H2Na2OTe in No. 6 was studied in DFT (PBEsol), where its formation energy equals -0.85 eV per atom.

AsFeS in No. 14 (+6.75% shear strain between [100] and [010]) was studied in rSCAN, where its effective mass of electrons equals 2.95 m₀.

Within rev-vdW-DF2, Ta5N6 in P63/mcm (remark: doubtful) is found to have an electronic DOS in a window of about ±0.4 eV centered on the Fermi energy of 0.276 states/eV per atom.

Within DFT (LDA), GaSe2Tl in No. 140 is found to have an incompressibility of 39 GPa.

Within DFT (PBE), Na2TaNbO6 in P4/mmm is found to have a theoretical E_g of 1.68 eV.

Within SevenNet-l3i5 (machine-learned potential), O4ScTa in No. 65 is found to have a cell volume per atom of 12.2 Å³/atom.

Within DFT (PBEsol), AgCl2Li in No. 166 is found to have a cell volume per atom of 21.2 Å³/atom.

Within DFT (PBE), CdPbSSe in No. 160 is found to have an effective mass of electrons of 0.21 m₀.